DFT-r2SCAN gives Tc3Sb4 [C2/m] a calculated band gap of 0.0 eV.